According to DD-PBE0 on HSE06 geometries, platinum on the gallium site in β-gallium sesquioxide [#12] (charge 0, spin 1/2, on the Ga site with 6 O at a mean 2.00 Å, about C1 symmetry, nucleus: Pt with 6 O at 2.01 to 2.29 Å, part of the defect and with the most spin) (remark: transition-metal guests' couplings missed their lab check; much of the isotropic part may be the PAW potential's error; the orbital term is left out, and may be large) has an average of the three principal values of the ¹⁹⁵Pt hyperfine tensor of 39.0 MHz.

According to HSE06 hybrid DFT, Pt on Hf's site in HfZrO4 [Pc] (polar orthorhombic phase, Hf and Zr in alternate (001) planes, charge -3, spin 1/2, about C1 symmetry, nucleus: Pt with 3 O at 2.00 to 2.26 Å, 1 Zr at 2.77 Å and 1 Hf at 2.94 Å, part of the defect and with the most spin) (remark: transition-metal guests' couplings missed their lab check; this charge is never the stable one; much of the isotropic part may be the PAW potential's error; the orbital term is left out, and may be large) has an average of the three principal values of the ¹⁹⁵Pt hyperfine tensor of 3313 MHz.

According to HSE06 hybrid DFT, platinum on the indium site in cubic indium monophosphide [#216] (charge +1, spin 1, about Cs symmetry, nucleus: Pt with 4 P at 2.32 to 2.36 Å, part of the defect and with the most spin) (remark: transition-metal guests' couplings missed their lab check; the ground state is unsure; much of the isotropic part may be the PAW potential's error; the orbital term is left out, and may be large) has an average of the three principal values of the ¹⁹⁵Pt hyperfine tensor of -554 MHz.

According to PBEsol on HSE06 geometries, platinum on the zirconium site in monoclinic zirconium(IV) oxide (charge -3, spin 1/2, about C1 symmetry, nucleus: Pt with 4 O at 2.02 to 2.33 Å and 1 Zr at 2.79 Å, part of the defect and with the most spin) (remark: transition-metal guests' couplings missed their lab check; this charge is never the stable one; much of the isotropic part may be the PAW potential's error; the orbital term is left out, and may be large) has an average of the three principal values of the ¹⁹⁵Pt hyperfine tensor of 1259 MHz.